First-principles data

1. Hf2(PO4)2(SO4) [Cc]: DFT (r2SCAN) second-order elastic constant C44 48.9 GPa, second-order elastic constant C55 49.7 GPa, second-order elastic constant C66 45.7 GPa, second-order elastic constant C15 -1.9 GPa, second-order elastic constant C25 -16.0 GPa, second-order elastic constant C35 -11.2 GPa
2. SrLaNi2Ge4 [Amm2]: DFT (r2SCAN) minimum Ni–Ge interatomic distance 2.35 Å, minimum La–Ge interatomic distance 3.19 Å, minimum Sr–Ge interatomic distance 3.22 Å
3. CsCm2F8 [C2/m]: DFT (r2SCAN) Cm-site μ_spin magnitude (incl. SO coupling) 5.82 μ_B, total spin magnetic moment with spin-orbit coupling 12.63 μB per formula unit
4. Rb3Y2ZrS6 [C2/m]: r2SCAN+rVV10 average atomic basin volume of rubidium from Bader analysis 26.3 Å^3, average atomic basin volume of yttrium from Bader analysis 14.7 Å^3, average atomic basin volume of zirconium from Bader analysis 13.6 Å^3, average atomic basin volume of sulfur from Bader analysis 31.1 Å^3
5. RhPdSb [P4/nmm]: DFT (r2SCAN) minimum Pd–Sb interatomic distance 2.60 Å, minimum Rh–Sb interatomic distance 2.61 Å
6. SrCa6Mg6 [Immm]: DFT (r2SCAN) Vzz(Sr) -0.95 ×10²¹ V/m², asymmetry parameter η of the Sr EFG tensor 0.36, unsigned quadrupole coupling constant (QCC) of Sr 6.99 MHz, max. NQR freq. (Sr) 1.15 MHz
7. Pt2Cu2Au3 [P-1]: DFT (r2SCAN) total DOS at the Fermi energy calculated with SOC 0.34 per eV per atom
8. ordered ZrSn0.5Ge0.5Te [P-4m2]: DFT (r2SCAN) centroid of the occupied Te 5p PDOS (EF = 0) -3.91 eV
9. Sc2InB2 [Cmmm]: DFT (r2SCAN) Sc 3d projected DOS at the Fermi level (states/eV per Sc atom) 0.61, In 5s projected DOS at the Fermi level (states/eV per In atom) 0.019, In 5p projected DOS at the Fermi level (states/eV per In atom) 0.19, B 2p projected DOS at the Fermi level (states/eV per B atom) 0.14
10. C7H8N4S [P21]: r2SCAN+rVV10 K/G 2.05, vl 3.61 km/s, sound velocity vT (shear mode) 1.96 km/s, Debye-averaged speed of sound 2.19 km/s, Debye temperature TD 304 K, κ_min 0.91 W/(m·K)
11. RaSc2F8 [C2]: DFT (r2SCAN) average electron effective mass 12.00 m0
12. PdSeF6 [R-3]: r2SCAN shifted to the HSE06 gap energy at which direct absorption first reaches 1 per micrometre 2.97 eV, calculated optical absorption onset relative to Eg 0.03 eV, energy at which direct absorption first reaches 10 per micrometre 3.11 eV, α_dir(589 nm) 0.00 per μm, limiting efficiency of a 0.5-micrometre-thick solar cell based on the direct absorption spectrum 4.9 %
13. Ba2Au6AlBi [R-3m]: DFT (r2SCAN) number of 5p electrons per barium atom in filled states 6.0, centroid of the occupied Ba 5p PDOS (EF = 0) -14.13 eV, number of 5d electrons per gold atom in filled states 9.8, centroid of the occupied Au 5d PDOS (EF = 0) -4.52 eV, number of 3p electrons per aluminum atom in filled states 2.7, centroid of the occupied Al 3p PDOS (EF = 0) -3.79 eV
14. VFeNiRu [Pmmm]: DFT (r2SCAN) volume magnetization μ0M 0.58 T, spin polarization at the Fermi level -51 %
15. Zr4Zn3In [P4/mmm]: DFT (r2SCAN) second-order elastic constant C11 135 GPa, second-order elastic constant C12 87.4 GPa, second-order elastic constant C13 103 GPa, second-order elastic constant C33 124 GPa, second-order elastic constant C44 72.9 GPa, second-order elastic constant C66 66.2 GPa
16. Sc2AuSn [I4/mmm]: DFT (r2SCAN) C_abs/V of a small sphere in water (400–700 nm) 15 μm²/μm³, C_abs/V of a small sphere in water (700–1350 nm) 9.9 μm²/μm³
17. Nb4V2Si5 [Ibam]: DFT (r2SCAN) ρλ product along the least favorable axis 29.4 ×10⁻¹⁶ Ω m²
18. YRh2Al2 [P4/nmm]: DFT (r2SCAN) lightness (L*) 79, CIE a* 1, CIELAB b* -4, chroma C* 4
19. CaIrZn [Imma]: DFT (r2SCAN) second-order elastic constant C11 144 GPa, second-order elastic constant C12 66.2 GPa, second-order elastic constant C13 94.0 GPa, second-order elastic constant C22 205 GPa, second-order elastic constant C23 95.5 GPa, second-order elastic constant C33 165 GPa
20. Mn3Ru3ZnP4 [P-6m2]: DFT (r2SCAN) electronic DOS at the Fermi energy 0.54 per eV per atom
21. La2CCl [R-3m]: DFT (r2SCAN) reflectance trough wavelength 540 nm, dip reflectance 19 %
22. TbTiSi [P4/nmm]: DFT (r2SCAN) G 59.1 GPa, Young's modulus E 146 GPa, Poisson's coefficient ν 0.24, density 6.26 g/cm³, bulk modulus under hydrostatic loading 92.6 GPa, universal elastic anisotropy (AU) 0.66
23. LiSc2Ir [Fm-3m]: DFT (r2SCAN) C_abs/V of a small sphere in water (400–700 nm) 15 μm²/μm³, C_abs/V of a small sphere in water (700–1350 nm) 8.7 μm²/μm³
24. Na2ClF [P4/nmm]: DFT (r2SCAN) electron eff. mass (ab plane) 0.46 m0, c-axis electron effective mass 0.50 m0